Simulation summary

According to rSCAN, ordered Si$_{0.75}$Ge$_{0.25}$O$_2$ (space group P3m1) has a computed band gap of 5.22 eV.

At the HSE06@PBE level, a sheet of TlF-I (2-layer stack) shows a conduction band minimum below the vacuum level of 2.32 eV.

At the DFT (PBEsol) level, Co substituting for Cu in RuCuAl2 (space group Cmme) (1 in 8) shows an electronic DOS in a window of about ±0.4 eV centered on the Fermi energy of 0.537 states/eV per atom, a near-E$_F$ spin polarization of -10.31 %, a total spin moment per cell of 1.26 Bohr magnetons and a max. atomic spin moment m$_s$ of 1.033 Bohr magnetons.

At the r2SCAN meta-GGA level, a neutral Co-on-Ir antisite defect in IrCoNiSi$_6$ (iridium cobalt nickel silicide) (space group Imm2) (36-atom supercell, referenced to the pure elements) (remark: doubtful: it includes the strain energy of another functional's geometry) shows an E$_{form}$ of 0.43 eV.